Calculated properties

Crystal	Space group	Case	Functional	Formation enthalpy [eV/atom]
CdBrI	P3m1	sheet, 1 layer	PBE+D3(BJ)	-0.89